DFT results

Calculations on In6I5Cl (C2/m) with r2SCAN+rVV10 yield a computed band gap of 0.85 eV.

Calculations on Ac2CdZrO6 (P21/c) with HSE06 yield a computed band gap of 5.11 eV.

With HSE06, we obtain for CaBiTi(PO4)3 (R3c) a computed band gap of 2.77 eV.

With HSE06, we obtain for C6H13NO4 (P2/c) a computed band gap of 5.46 eV.

With r2SCAN+rVV10, we obtain for Ta3WSe2S6 (Imm2) a computed band gap of 0.00 eV.

Calculations on CaAu2F12 (C2) with HSE06 yield a computed band gap of 4.14 eV.

With GW (G₀W₀@r2SCAN), we obtain for 14H-SiC a computed band gap of 3.04 eV. Measurements on SiC (4H, P63mc) find a band gap of 3.27 eV (indirect).

With HSE06, we obtain for C7H16NPSi (P21/m) a computed band gap of 3.77 eV.